When NaMoOF2 (space group C2/c) is calculated with r2SCAN meta-GGA, the net magnetic moment is 0.00 μB per atom.

We ran derived from the filling of voids (a learned potential's choice of filling) on nickel(II) metavanadate (NiV2O6) (space group C2/c, #15) and found that its capacity on filling it with Li is 102 mAh/g.

We ran DFT (PBE) on MoMg2O4Cl2 (space group Amm2, #38) and found that its density is 1.61 g/cm³, its energy above competing phases is 26 meV/atom and its cohesive energy is 4.90 eV/atom.

We ran r2SCAN+rVV10 on ScSbTe (space group P4/nmm, #129) and found that its volume is 25.2 Å³ per atom.